crystal; space group; theory; remark; result
LaY4Au; P4/mmm; hybrid DFT (HSE06); doubtful: it relaxed to a cell whose proportions differ from the given one's by over 8%; "density of states within about 0.2 eV of the Fermi level 1.175 states/eV per atom; shear modulus (Hill average) 22.16 GPa; Young's modulus (Hill average) 56.71 GPa; elastic constant C11 77.21 GPa; elastic constant C12 28.19 GPa; elastic constant C13 29.26 GPa"
InAsO4; I41/a; SevenNet-l3i5 (machine-learned potential); -; volume 11 Å³ per atom